Calculated properties

r2SCAN predicts that germanium-site magnesium (Mg_Ge) in quartz-type germanium(IV) oxide has a number of singly occupied orbitals in the +4 charge state of 0.0, a number of singly occupied orbitals in the +3 charge state of 1, a number of singly occupied orbitals in the +2 charge state of 0.0, a number of singly occupied orbitals in the -1 charge state of 1 and a number of singly occupied orbitals in the -2 charge state of 0.0. r2SCAN gives tantalum-site yttrium (Y_Ta) in ferroelectric lithium metatantalate a number of singly occupied orbitals in the +2 charge state of 0.0, a number of singly occupied orbitals in the -1 charge state of 1 and a number of singly occupied orbitals in the -2 charge state of 0.0. r2SCAN gives gallium-site iron (Fe_Ga) in β-gallium sesquioxide (on the 4i site with 6 O neighbours at a mean 2.00 Å) a number of singly occupied orbitals in the +2 charge state of 3, a number of singly occupied orbitals in the 0 charge state of 5, a number of singly occupied orbitals in the -1 charge state of 4, a local magnetic moment on the Fe atom in charge state +2, within its PAW sphere of 2.52 μB, a local magnetic moment on the Fe atom in charge state 0, within its PAW sphere of 4.14 μB and a local magnetic moment on the Fe atom in charge state -1, within its PAW sphere of 3.62 μB. r2SCAN predicts that interstitial Na in Pb2ZrTiO6 (space group R3m) (remark: a lower state may be missing) has a number of singly occupied orbitals in the +1 charge state of 0.0 and a number of singly occupied orbitals in the 0 charge state of 1. r2SCAN gives hafnium-site yttrium (Y_Hf) in hafnon (hafnium(IV) silicate) a number of singly occupied orbitals in the 0 charge state of 1 and a number of singly occupied orbitals in the -1 charge state of 0.0. r2SCAN predicts that Ag on Sc's site in ScAl7N8 (space group Cm) (an ordered alloy) (remark: the spin is unsure) has a number of singly occupied orbitals in the +2 charge state of 2, a number of singly occupied orbitals in the +1 charge state of 3, a number of singly occupied orbitals in the 0 charge state of 2, a number of singly occupied orbitals in the -1 charge state of 1, a number of singly occupied orbitals in the -2 charge state of 0.0 and a local magnetic moment on the Ag atom in charge state +2, within its PAW sphere of 0.36 μB. r2SCAN predicts that cadmium-site tantalum (Ta_Cd) in zinc blende cadmium monosulfide (space group F-43m, cubic) (remark: the spin is unsure) has a number of singly occupied orbitals in the +3 charge state of 0.0, a number of singly occupied orbitals in the +2 charge state of 1, a number of singly occupied orbitals in the +1 charge state of 2, a local magnetic moment on the Ta atom in charge state +2, within its PAW sphere of 0.63 μB and a local magnetic moment on the Ta atom in charge state +1, within its PAW sphere of 1.24 μB. r2SCAN gives interstitial C in B-Nb2O5 (space group C2/c) (remark: a lower state may be missing) a number of singly occupied orbitals in the +4 charge state of 0.0, a number of singly occupied orbitals in the +3 charge state of 1 and a number of singly occupied orbitals in the 0 charge state of 0.0.